compound; space group; functional; mean distance from the As site to its 5 nearest neighbours [Å]
K2AsBr5; C2; DFT-r2SCAN; 2.606
MgAs2O6; C2/m; DFT-r2SCAN; 1.795
InGaAsSb; P21/m; DFT-PBEsol; 2.614